We ran OFR2 on Ba5V5O14 [P-3m1] (remark: doubtful: it includes the strain energy of another functional's geometry) and found that its formation energy is -2.8 eV atom⁻¹.

We ran DFT (r2SCAN) on Ni8AgCu3Sn4 [P4/mmm] and found that its a-axis length is 4.249 angstrom and its lattice constant c is 11.78 angstrom.

When a slab cut parallel to the (110) plane of AgHfMgZr (approx. thickness 9 Å, Li instead of the outermost Ag) is calculated with DFT (r2SCAN), the work function is 3.8 eV.

We ran DFT-PBEsol on substitutional Cu on the Ag site (3-fold site) in Ag5Bi2O6 [P-31m] (1 in every 15 substituted) and found that its density of electronic states g(E) within roughly 0.4 eV on either side of the Fermi level is 0.335 states/eV per atom, its net spin magnetization integrated over the cell is 0.000 μ_B and its largest on-site spin moment is 0.000 μ_B.

We ran hybrid DFT (HSE06) on CaCuSb [P63/mmc] and found that its density of electronic states g(E) within roughly 0.4 eV on either side of the Fermi level is 0.050 states/eV per atom.

We ran hybrid DFT (HSE06) on neutral Cr on the Mn site in Cr2MnSe4 [P-1] (28-atom cell, chemical potentials of the pure elements) (remark: doubtful: it includes the strain energy of another functional's geometry) and found that its E_f is 0.4 eV.

When the (10-10) surface of CaSn2Te3 [P-3m1] (11.6 Å film) is calculated with WC, the calculated VBM–CBM gap is 0.6 eV.

We ran DFT (r2SCAN) on Pt3RhSb8 [R-3] (remark: doubtful) and found that its density of electronic states g(E) within roughly 0.4 eV on either side of the Fermi level is 0.370 states/eV per atom.

We ran BEEF-vdW on Al2SnTe [I-42d] and found that its harmonic mean of the directional hole effective masses is 0.211 m_e, its G_Hill is 22.62 GPa, its Young's modulus (Voigt–Reuss–Hill average) is 56.95 GPa, its C11 is 59.74 GPa, its C12 is 30.17 GPa and its C13 is 28.15 GPa.

When a sheet of Re2SSe2Te [P-1] (2 layers) is calculated with DFT (LDA), the IP is 5.2 eV.

We ran DFT (r2SCAN) on substitutional Au on the Sn site in columbite-type O2Sn (12.5% Au substitution) and found that its net spin magnetization integrated over the cell is 1 μ_B and its largest on-site spin moment is 0.400 μ_B.

We ran r2SCAN+rVV10 on the (100) As2BaNiTi surface [I-4m2] (8.0 Å thin film) and found that its work function is 4.0 eV.

When a neutral Sc-on-Pd antisite (next to 3 Mg, 6 Pd, 4 Sc and 1 Sn) in MgSc2Pd4Sn [R-3m] (32-atom cell, from the pure elements) is calculated with PET-OMat-S (machine-learned potential), the E_f is 1.5 eV.

We ran HSEsol+SOC on the (010) surface of VMo4 [C2/m] (8.7 Å film) and found that its density of electronic states g(E) within roughly 0.2 eV on either side of the Fermi level is 0.592 states/eV per atom.

When Pt2S2Te4Zr [P3m1] is calculated with DFT (LDA), the density of electronic states g(E) within roughly 0.4 eV on either side of the Fermi level is 0.433 states/eV per atom.

We ran HSE12s on the (10-10) Co2Ga4RuY surface [R-3m] (4.7 Å thin film) (remark: doubtful) and found that its work function is 3.8 eV.